Calculations on AlGaIn2N4 in P4/mmm (constrained to the ScIn2AlN4 lattice) with DFT (r2SCAN) yield a mean distance to the nearest neighbour of 2.252 Å and a mean distance from the Ga site to its 6 nearest neighbours of 2.256 Å. With DFT (PBEsol), we obtain for Pb2Hg6Se4Te3S in Fmm2 a volume of 32.8 Å³ per atom. With DFT (PBEsol), we obtain for MgZrTe2 in P63/mmc (at 0.5 GPa) (remark: doubtful: the gap is so narrow that the bands may be inverted) a hole mass (harmonic mean over directions) of 0.764 m_e. With r²SCAN+rVV10, we obtain for AuBiIn2Sn in P3m1 a volume of 27.0 Å³ per atom. Calculations on IGZO in R3m with MACE-MPA-0 (machine-learned potential) yield an energy of formation of -1.80 eV per atom. Calculations on BaMgO6TaY in F-43m with MS2 yield a calculated smallest direct gap of 3.342 eV. Calculations on xenon in Fm-3m (starting from cubic close packing) with HSE06+D3 yield a volume of 72.4 Å³ per atom. With DFT (PBEsol), we obtain for AlGa in Pm-3m a volume of 17.1 Å³ per atom. Calculations on Al2Se11Si4 in P-1 with SevenNet-l3i5+D3(BJ) (machine-learned potential) (remark: without LO-TO splitting) yield a top optical phonon of 468 cm⁻¹. With DFT (PBEsol), we obtain for FeNi3V2 in P4/mmm (constrained to the Mn2FeNi3 lattice) a net moment of 0.49 μB per atom. With DFT (PBEsol), we obtain for bilayer Ruddlesden–Popper Co2La3O7 (remark: doubtful) a net moment of 0.21 μB per atom. With hybrid DFT (HSE06), we obtain for InTe4Zr2 in P2/m a calculated band gap of 0.00 eV.